Task: estimate the rev-vdW-DF2//r²SCAN+rVV10 result for the reaction O-HfBr3* + NH3 → O-HfBr2(NH2)* + HBr (co-reactant's ligand exchange; following O-H* + HfBr4 → O-HfBr3* + HBr; the grafted Hf is bonded to one O and one OH of the surface) on hydroxylated α-cristobalite SiO2(101) with 4.9 single silanols per nm² (1.63 nm² cell) (remark: r2SCAN+rVV10 missed its lab check on barriers).
Answer: activation barrier (from the adsorbed state) 1.75 eV, transition-state energy (relative to the separated reactants) 0.61 eV, reverse barrier (from the adsorbed products) 0.27 eV and overall barrier (largest rise from any state to a later one, desorption included) 2.00 eV

Task: estimate the RPBE//r²SCAN+rVV10 result for the reaction C2H5* → H* + C2H4(g) (β-hydride elimination; the group's β H atom goes to the Si atom that bore the alkyl) at the two atoms of one dimer (Si-C2H5 and Si-H) on otherwise H-saturated Si(001)(2×1) (2.36 nm² cell) (remark: not checked against measurements).
Answer: activation barrier 3.36 eV and reverse barrier (from the adsorbed products) 2.21 eV